Computed values

La3Ag4Zn2 (space group C2/m); r²SCAN; ⟨q<sub>Bader</sub>⟩(La): 1.42 e; ⟨q<sub>Bader</sub>⟩(Ag): -0.86 e; ⟨q<sub>Bader</sub>⟩(Zn): -0.42 e
CdDy (space group Pm-3m, No. 221); r²SCAN; volume per atom: 25.7 Å^3/atom
HfRbF<sub>5</sub> (space group Cmce, No. 64); r²SCAN; electron mass parallel to the c-axis: 1.7 m₀; electron m* (∥ b): 1.8 m₀
Ni<sub>9</sub>Co<sub>2</sub>Fe (space group P4/mmm, No. 123); r²SCAN; saturation magnetic polarisation J<sub>s</sub>: 1.24 T; spin polarization at E<sub>F</sub>: -69 %
TaTi<sub>2</sub>Mg (space group P4/mmm, No. 123); r²SCAN; Ti 3d electron count per atom (filled states): 3.0; DOS-weighted average of E − E<sub>F</sub> over occupied Ti 3d states: -1.08 eV; Ta 5d electron count per atom (filled states): 4.3; DOS-weighted average of E − E<sub>F</sub> over occupied Ta 5d states: -1.42 eV
La<sub>2</sub>Sc<sub>2</sub>CBi<sub>2</sub> (space group I4/mmm, No. 139); r2SCAN+rVV10; shear modulus G: 41.4 GPa; Young's modulus: 104 GPa; Poisson's ratio (μ): 0.26; crystal density: 7.42 g/cc; modulus of hydrostatic compression: 71.7 GPa; universal elastic anisotropy index: 1.4
KNi<sub>3</sub>P<sub>3</sub>O<sub>11</sub> (space group P2<sub>1</sub>/c, No. 14); r2SCAN+U; O 2p electron count per atom (filled states): 5.1; mean energy of the filled oxygen 2p states measured from the valence band edge: -3.33 eV
SrBa<sub>4</sub>Br<sub>10</sub> (space group I4/m, No. 87); r2SCAN+rVV10; hole effective mass m<sub>h</sub>* in the (001) plane: 1.0 m₀; c-axis hole effective mass: 1.0 m₀
GaPt<sub>3</sub>Ti (space group C2/c, No. 15); r²SCAN; volume per atom: 15.0 Å^3/atom
Sn<sub>2</sub>PdMgBa (space group P4/nmm, No. 129); r²SCAN; Bader volume averaged over Ba sites: 27.7 Å^3; Bader volume averaged over Mg sites: 9.0 Å^3; Bader volume averaged over Pd sites: 24.5 Å^3; Bader volume averaged over Sn sites: 36.1 Å^3
AuK<sub>2</sub>AsS<sub>4</sub> (space group P2<sub>1</sub>/m, No. 11); r2SCAN+rVV10; n-type DOS effective mass: 0.48 m₀; N<sub>c</sub> at room temperature: 8.3e+18 cm⁻³; energy difference between the first and second conduction bands: 0.99 eV; hole mass: 1.1 m₀; m<sub>dh</sub>*: 2.2 m₀; VB effective density of states at room temperature: 8.5e+19 cm⁻³
FePrGe<sub>2</sub>O<sub>7</sub> (space group P2<sub>1</sub>/c, No. 14); r2SCAN+U; ⟨q<sub>Bader</sub>⟩(Pr): 2.32 e; ⟨q<sub>Bader</sub>⟩(Fe): 1.95 e; ⟨q<sub>Bader</sub>⟩(Ge): 2.47 e; ⟨q<sub>Bader</sub>⟩(O): -1.32 e
Am<sub>2</sub>CrSbO<sub>7</sub> (space group Imma, No. 74); HSE06; magnitude of the largest Am magnetic moment within atomic spheres: 5.36 Bohr magnetons; magnitude of the largest Cr magnetic moment within atomic spheres: 2.52 Bohr magnetons
Y<sub>6</sub>Te<sub>3</sub>SeS<sub>2</sub> (space group C2/m, No. 12); r2SCAN+rVV10; volume per atom: 25.3 Å^3/atom
Sn<sub>3</sub>In<sub>3</sub>RhNi<sub>5</sub> (space group Pmm2, No. 25); r²SCAN; Bader volume averaged over Ni sites: 13.3 Å^3; Bader volume averaged over Rh sites: 18.3 Å^3; Bader volume averaged over In sites: 19.4 Å^3; Bader volume averaged over Sn sites: 22.1 Å^3
sinnerite (Cu<sub>6</sub>As<sub>4</sub>S<sub>9</sub>); r²SCAN; C<sub>44</sub>: 32.2 GPa; C<sub>55</sub>: 26.0 GPa; C<sub>66</sub>: 26.7 GPa; C<sub>14</sub>: -0.3 GPa; C<sub>15</sub>: -0.6 GPa; C<sub>16</sub>: 0.0 GPa